First-principles data

Cu$_{2}$CdSnTe$_{4}$ (Fmm2, #42); HSEsol; calculated band gap 0.6 eV
ZrNi2Sn (Fm-3m), (110) surface, 11.0 Å film; HSE06; calculated band gap 0.0 eV; vs experimental value: bulk ZrNi2Sn (Heusler, Fm-3m): band gap 0 eV (a metal, no gap)